Computed values

CrTi2ZrN4 (R3m), (11-20) surface, 4.6 Å film
functional: DFT (PBEsol)
net magnetic moment μ: 0.1 Bohr magnetons per atom

Li2AgAsS4 (I-42m, #121)
functional: DFT (PBEsol)
hole eff. mass (directional harmonic avg.): 1.338 m0
GH: 13.59 GPa
modulus of elasticity (Hill average): 36.77 GPa
elastic tensor component C11: 58.68 GPa
elastic tensor component C12: 42.36 GPa
elastic tensor component C13: 34.05 GPa

CuF3 (copper fluoride) (C2/m, #12)
functional: HISS
net magnetic moment μ: 0.5 Bohr magnetons per atom

Ge3Si2 (C2/c), neutral Ge interstitial, 50-atom cell
functional: PBE0
calculated widest band gap in the vicinity of the Fermi level: 0.861 eV
lab value: Si0.4Ge0.6 (alloy, amorphous): optical gap = 1.41 eV (film, hydrogenated alloy)

cubic CsYbBr3 (Pm-3m)
functional: HSEsol
remark: 4f levels left out
calculated widest band gap in the vicinity of the Fermi level: 5.606 eV
calculated E_LUMO − E_HOMO: 5.606 eV

Ir2Zn2B (iridium zinc boride) (P4/mbm, #127), (100) surface, 5.7 Å thick layer
functional: DFT (PBEsol)
work function φ: 4.6 eV

MnCl2Br2 (P-1, #2), Vac_Cl⁰, 30-atom supercell
functional: r2SCAN+rVV10
calculated E_LUMO − E_HOMO: 0.115 eV

Ni7GaAs2 (nickel gallium arsenide) (I4/mmm, #139), (100) surface, 7.2 Å thick layer
functional: r2SCAN meta-GGA
remark: doubtful: the cells may differ in a second way, such as a distortion that only some of them made, so their differences needn't come from the stated change
vertical distance between the film's topmost and bottommost nuclei: 6.567 angstrom